Computed values

Task: estimate the r2SCANh result for Ca₇Ga₁₆SiSe₁₆S₁₆ (P2).
Answer: atomic volume 23.9 Å^3/atom

Q: What does r2SCAN+rVV10 give for NH₄TlGe₂Cl₆ (P2₁)?
A: The atomic volume is 20.5 Å^3/atom.

Task: estimate the r2SCAN+rVV10 result for BeZn₃ (P6₃/mmc).
Answer: atomic volume 12.5 Å^3/atom

Q: What does PBEsol give for Zr₃Ru₂Pb₂ (I4/mmm)?
A: The atomic volume is 20.9 Å^3/atom.